First-principles data

| Compound | Functional | Interfacial energy γ [J/m^2] |
|---|---|---|
| ZrGe/c-BN(001) | DFT (r2SCAN) | 2.34 |
| MoSi2 on InAlP2(001) | DFT (r2SCAN) | 1.76 |
| Ti$_2$Cu$_3$/BeTe(001) | DFT (r2SCAN) | 0.50 |
| NiB/3C-SiC(110) | DFT (r2SCAN) | 2.13 |
| ZrRu/AlGaN$_2$(000$\bar{1}$) | DFT (r2SCAN) | 0.72 |
| GdSi on Si(001), with segregated Al | DFT (r2SCAN) | 0.76 |
| Zn/AlN(0001) | DFT (r2SCAN) | 1.67 |
| TiSb/Si(111) | DFT (r2SCAN) | 0.67 |
| V3Pd on AlGaN2(10-10) | DFT (r2SCAN) | -0.57 |
| V$_3$Ge/ZnO(10$\bar{1}$0) | DFT (r2SCAN) | -0.40 |
| Er3Si5 on BeTe(001) | DFT (r2SCAN) | -0.42 |
| Dy/CdSe(10$\bar{1}$0) | DFT (r2SCAN) | -2.89 |